Simulation summary

Gd₂O₅Zr (#15) was studied in a learned potential, on a structure that the potential relaxed and DFT didn't, where its mean atomic volume of the structure optimised with a machine-learned potential and not with DFT equals 13.85 Å³/atom, its MLIP formation energy (MLIP-relaxed structure, no DFT relaxation) equals -3.772 eV per atom and its machine-learned force field energy above the hull of competing phases (MLFF-optimised geometry, not optimised by DFT) equals 62 meV atom⁻¹.